First-principles data

formula & symmetry & case & method & result \\
\hline
monoclinic HgCd₂Te₃ & Cc & interstitial Cl (Clᵢ) & r2SCAN+rVV10, against HSE06's band edges & position of the defect's donor level below E_CBM 0.39 eV; acceptor ionization energy 0.62 eV; depth of the deepest CTL from the closest band edge 0.39 eV \\
orthorhombic Ba₅Sb₄ & Cmce & - & DFT-HSE06 & calculated bandgap energy 0.73 eV \\